Q: What does PET-OMAD-S (machine-learned potential) give for SiGe2C2 [Cm, monoclinic] (remark: doubtful: the cell and its end members may not have kept one structure)?
A: The ΔE_mix vs. Cm Si3C2 and Cm Ge3C2 is 78.77 meV per atom.